Formula	Symmetry	System	Functional	Remark	Result	measured
orthorhombic AlInN₄Sc₂	No. 65	-	DFT (PBE)	doubtful	mean electron mass 0.29 m_e	-
trigonal C₂MoSi	No. 156	-	PET-OMat-S (machine-learned potential)	-	volume 11.6 Å³/atom	-
rhombohedral AsBGaSb	No. 160	at 5 GPa	DFT-LDA	-	volume 17.9 Å³/atom	-
orthorhombic N₂TaTi	No. 44	on the lattice of TaVN2	DFT (r2SCAN)	-	density of states within about 0.2 eV of the Fermi level 0.619 states/eV per atom; mean Fermi velocity 2.706 10⁵ m/s	-
tetragonal BrCl₃Cu₄	No. 123	-	PET-MAD-S 1.6 (machine-learned potential)	-	energy of formation -0.07 eV/atom	-
zinc-blende GaN	F-43m	at 1.5 GPa	DFT (PBE)	-	mean electronic relative permittivity 6.066	GaN (zinc blende, F-43m) at ambient pressure: electronic permittivity 5.35 (single crystal, 300 K)
hexagonal ReS₄W	No. 187	-	rev-vdW-DF2	-	density of states within about 0.2 eV of the Fermi level 0.575 states/eV per atom; spin polarisation near the Fermi level 12.03 %; largest spin moment on one atom 0.312 μB	-
rhombohedral CdMgO₆Sn₂	No. 146	-	DFT (PBEsol)	-	mean electron mass 0.20 m_e	-